Simulation summary

Task: estimate the PBE+D3(BJ) result for the (10-10) surface of LiI in P63mc (15.8 Å film).
Answer: VBM depth below vacuum 6.53 eV
In the lab, LiI (Fm-3m) shows an ionisation energy of 7.3 eV (photoemission threshold).

Task: estimate the LDA result for the (010) facet of shcherbinaite (O5V2) (5.8 Å film).
Answer: electron affinity χ 5.52 eV
In experiments on O5V2 (Pmmn), the electron affinity is 6.46 eV.